Calculated properties

With r2SCAN+rVV10, we obtain for the ligand transfer O* + SOF2 → O-SOF* + F*, which hands F to a top Zn atom (originally bonded to 3 O) on bare wurtzite ZnO(10-10) (1.34 nm² cell) a length of the new F-Zn bond in the product of 1.91 Å and a length of the new S-O bond in the product of 1.55 Å.